Simulation summary

the aqueous cleavage of the Si-C bond of SiF3-CH3 (a cluster model of a low-k organosilicate) by acid hydrolysis with H3O⁺, 2 further explicit waters, etchant at 1 mol/L, associative path by PBE0-D3(BJ)/SMD//B3LYP-D4 (remark: this method missed its lab check; the change with temperature is unreliable; probably too high, as the hydronium must stay beside the bond) => log10(k_Eyring/s⁻¹) per bond at 80 °C with 1 mol/L etchant -15.4, log10(k_Eyring/s⁻¹) per bond at 160 °C with 1 mol/L etchant -11.8